DFT results

formula & symmetry & functional & result \\
\hline
Ca2RhIr3As4 & P-4m2 & r²SCAN & states at the Fermi level 0.42 per eV per atom \\
Ca$_{5}$Mg$_{4}$Zn & P4/mmm & r²SCAN & volume 29.8 Å³/atom \\
Ba$_{2}$Ta$_{3}$WO$_{12}$ & R$\bar{3}$m & r2SCAN+U & quadrupole coupling size (Ta) 937 MHz; highest NQR line (Ta) 201 MHz; field gradient Vzz (W) -21.7 ×10²¹ V/m²; field gradient's asymmetry (W) 0.00 \\
Al2SiTe & I-42d & r2SCAN+rVV10 & mean Bader basin volume (Al) 9.5 Å³; mean Bader basin volume (Si) 40.8 Å³; mean Bader basin volume (Te) 45.2 Å³ \\